| formula | case | method | remark | result |
|---|---|---|---|---|
| 6-cation-layer unsupported (101) slab of anatase TiO2 (space group I41/amd) | bare 2×1 supercell of 39 Å² with 2 Al substituting for Ti and 1 O vacancy, dopants in cation layer 2 from the surface | r2SCAN+rVV10 | not checked against measurements; the k-mesh can miss a band edge | ionisation potential of the dopant-side surface 7.79 eV; ionisation potential of the surface furthest from the dopants 7.66 eV; electron affinity χ on the dopant side 5.12 eV; electron affinity (E_vac − E_C), far face 5.00 eV; calculated band gap (counting any surface states) 2.66 eV |
| hydroxyl-covered monoclinic HfO2(001) with a bridging OH density of 7.6 × 10¹⁴ cm⁻² | Hf atom (in C4H12HfN2; bonded to 2 N, and to 3 O of the surface) of the adsorbed product of the step O-H* + O-Hf(NMe2)3* → (O)2Hf(NMe2)2* + HNMe2 (earlier: Hf(NMe2)4 binds at O-H and loses NMe2 as HNMe2), adsorbed at an areal density of 0.95/nm² | r2SCAN+rVV10 | the product may have lower forms | min. Hf-N bond distance 2.04 Å; Hf-N bond length (max) 2.20 Å; length of the shortest bond from hafnium to surface oxygen 2.00 Å; maximum Hf–O bond distance to the substrate 2.03 Å; vertical distance above the highest heavy atom of the adsorbate-free surface 0.9 Å |